DFT results

At the HSE06 level, the Zr₃PtCu₂Al₃ (10-10) surface in P-62m (22.7 Å film) shows a mean density of states in a window of roughly ±0.2 eV centred on EF of 0.361 states/eV per atom.